## LiMgAs (P4/nmm), (100) surface, 11.8 Å film
rev-vdW-DF2 results
remark: doubtful: it includes the strain energy of another functional's geometry
E_surf: 0.96 J/m^2

## NiAs-type CrSb (11-20) (P63/mmc, #194), film 8.0 angstroms in thickness
DFT-LDA results
remark: doubtful: it includes the strain energy of another functional's geometry
E_surf: 1.31 J/m^2